Calculated properties

Ba3Pt3Ga8 (Immm) by r²SCAN → mean Ba Bader volume 26.4 Å³, mean Pt Bader volume 25.8 Å³, mean Ga Bader volume 20.2 Å³
Sr2CaTi3O9 (Pm) by r²SCAN → minimum titanium–oxygen bond distance d_min 1.86 angstrom, minimum calcium–oxygen bond distance d_min 2.41 angstrom, minimum strontium–oxygen bond distance d_min 2.48 angstrom
La6Ni2Cu (Immm) by r²SCAN → number of electrons in occupied 5d states per La atom 2.3, occupied La 5d band center relative to the Fermi level -1.49 eV, number of electrons in occupied 4f states per La atom 0.1, occupied La 4f band center relative to the Fermi level -1.36 eV, number of electrons in occupied 3d states per Ni atom 8.8, occupied Ni 3d band center relative to the Fermi level -2.17 eV
Mo3CrGa2C2 (P3m1) by r²SCAN → number of electrons in occupied 4p states per Ga atom 2.1, occupied Ga 4p band center relative to the Fermi level -3.56 eV, number of electrons in occupied 2p states per C atom 3.1, occupied C 2p band center relative to the Fermi level -5.34 eV